{"formula": "Ga2InSb3", "sg": "P1, No. 1", "xc": "GGA-PBEsol", "lattice constant a [Å]": 4.423, "lattice constant b [Å]": 7.663, "lattice constant c [Å]": 11.69}
{"formula": "As2In4PSb", "sg": "P3m1, No. 156", "xc": "r²SCAN", "lattice constant a [Å]": 4.351, "lattice constant c [Å]": 14.35}
{"formula": "GeSb", "sg": "P6_3/mmc, No. 194", "xc": "GGA-PBE", "lattice constant a [Å]": 4.014, "lattice constant c [Å]": 7.146, "density [g/cm³]": 6.474, "mean distance to the nearest neighbour [Å]": 2.926, "mean distance from Ge to its 6 nearest neighbours [Å]": 2.926}
{"formula": "ordered W0.75Mo0.25Se2", "sg": "Pmm2, No. 25", "case": "chlorine incorporated on the selenium sublattice (site 2 of 4), 1/16 substitution", "xc": "PBE+D3(BJ)", "remark": "doubtful: the cell's symmetry or starting geometry may have kept it from a lower structure", "lattice constant a [Å]": 3.260, "lattice constant b [Å]": 12.73, "lattice constant c [Å]": 5.647, "change in volume per atom [%]": -1.222}
{"formula": "MoS6Ta3", "sg": "R3, No. 146", "case": "tungsten incorporated on the tantalum sublattice (site 1 of 3), W doping level: 8.33%", "xc": "GGA-PBEsol", "lattice constant a [Å]": 5.672, "lattice constant c [Å]": 18.37, "mean distance from the doped site to its 6 nearest neighbours [Å]": 2.438, "change in volume per atom [%]": -0.513}
{"formula": "ferroselite (FeSe2)", "case": "cobalt incorporated on the iron sublattice, 1/8 substitution", "xc": "GGA-PBEsol", "lattice constant a [Å]": 4.744, "lattice constant b [Å]": 5.698, "lattice constant c [Å]": 3.554, "mean distance from the doped site to its 6 nearest neighbours [Å]": 2.360, "change in volume per atom [%]": 0.542}
{"formula": "tetragonal scheelite BiO4V", "xc": "GGA-PBE", "lattice constant a [Å]": 5.168, "lattice constant c [Å]": 11.76, "density [g/cm³]": 6.849, "mean distance to the nearest neighbour [Å]": 1.859, "shortest distance between two atoms [Å]": 1.741, "experiment": "a = 5.147, c = 11.722 Å (tetragonal scheelite type); BiO4V (pucherite, Pbcn): density 6.57 g/cm³"}
{"formula": "MoPdS6Ti", "sg": "Cm, No. 8", "case": "antimony incorporated on the sulfur sublattice (site 4 of 6), 1/18 substitution", "xc": "r²SCAN+D3(BJ)", "remark": "doubtful", "lattice constant a [Å]": 11.74}
{"formula": "SnC", "sg": "P3m1", "xc": "GGA-PBE", "lattice constant a [Å]": 3.595, "lattice constant c [Å]": 14.69}
{"formula": "ScHf3Al12", "sg": "P4mm", "case": "In substituting for Al (site 7 of 8), 1 in 24", "xc": "GGA-PBE", "lattice constant a [Å]": 4.022, "lattice constant c [Å]": 17.31, "mean distance from the doped site to its 12 nearest neighbours [Å]": 2.984, "change in volume per atom [%]": 1.276}
{"formula": "ordered Si0.5Ge0.5", "sg": "Imm2, No. 44", "case": "antimony incorporated on the germanium sublattice, 1/16 substitution", "xc": "GGA-PBEsol", "lattice constant a [Å]": 3.932, "lattice constant b [Å]": 6.844, "lattice constant c [Å]": 6.848, "mean distance from the doped site to its 4 nearest neighbours [Å]": 2.603, "change in volume per atom [%]": 1.583}
{"formula": "Al2AsIn2P3", "sg": "Pmm2, No. 25", "case": "cadmium incorporated on the aluminum sublattice (next to 4 P), 1/8 substitution", "xc": "r²SCAN", "lattice constant a [Å]": 4.085, "lattice constant b [Å]": 8.126, "lattice constant c [Å]": 5.755, "mean distance from the doped site to its 4 nearest neighbours [Å]": 2.563, "change in volume per atom [%]": 1.329}